Formula  System  Functional  Remark  Mean length of the bonds involved in the stretch [Å]
low-cristobalite SiO2(101) (single-silanol coverage: 4.9 nm⁻²)  band of the antisymmetric C-H stretch of CH3 bonded to N (the higher in wavenumber of 2 such; 9 modes per cell) at the reacting site after the step Zn-O-H* + Hf(NMe2)4 → Zn-O-Hf(NMe2)3* + HNMe2 (earlier: ZnMe2 binds at O-H and loses Me as CH4, then H2O replaces the grafted group's Me with OH, releasing CH4), 1.6 nm² cell  DFT (PBEsol)  the product may have lower forms  1.107